Q: What does DFT-r2SCAN give for a Ga atom (bonded to 5 O at 1.87 to 2.07 Å) in amorphous gallium-zinc oxide (5:1 Ga:Zn) (defect-free, quenched sample 4) (remark: such values missed their lab check; a learned potential made the glass)?
A: The ⁷¹Ga QCC (C_Q) is -20.5 MHz and the quadrupole asymmetry parameter η is 0.38.